## a single Au adatom on Au(111) under 3% of biaxial compression
r²SCAN+rVV10 results
adatom–Au bond length (shortest) at the most stable site: 2.70 Å
adsorption height at the most stable site, measured from the clean surface's topmost atom: 2.05 Å
Bader charge q in the most favorable site: -0.05 e
magnitude of the Hirshfeld atomic spin population N↑ − N↓ of the adatom at the minimum-energy site: 0.00 Bohr magnetons
hcp-hollow energy minus fcc-hollow energy: 0.009 eV

## single Cu adatom on 1 ML pseudomorphic Au/Ru(0001)
r²SCAN+rVV10 results
remark: the added element's arrangement is assumed
adatom–Au bond length (shortest) at the most stable site: 2.53 Å
adsorption height at the most stable site, measured from the clean surface's topmost atom: 1.97 Å
Bader charge q in the most favorable site: 0.29 e
magnitude of the Hirshfeld atomic spin population N↑ − N↓ of the adatom at the minimum-energy site: 0.00 Bohr magnetons
hcp-hollow energy minus fcc-hollow energy: 0.029 eV

## a single Au adatom on one layer of pseudomorphic Au on W(110)
r²SCAN+rVV10 results
remark: the added element's arrangement is assumed
shortest distance to an Au atom at the transition state of the lowest-barrier hop: 2.65 Å
perpendicular height at the transition state for the most favourable hop, referenced to the clean surface's highest atom: 2.18 Å
Bader partial charge at the lowest-barrier hop's transition state: -0.15 e
magnitude of the adatom's Hirshfeld magnetic moment (spin only) at the easiest hop's transition state: 0.00 Bohr magnetons